DFT results

crystal  case  method  remark  shift of the onset of the O K-edge absorption (relative to the same atom without the defect) [eV]  shift of the centroid of the O K-edge absorption (relative to the same atom without the defect) [eV]
amorphous InGaZnO4  O atom (of a hydroxyl; neighbours In at 2.09 Å (which has 5 O), Zn at 2.09 Å (4 O), In at 2.27 Å (6 O); H at 1.001 Å; 1.0 Å from the defect) at interstitial H (charge +1; as a hydroxyl; nearest metals In at 2.4 Å, In at 2.7 Å, Zn at 2.8 Å, Ga at 2.8 Å and In at 2.9 Å)  r2SCAN with a full core hole  such values missed their lab check; a learned potential made the glass  2.03  0.93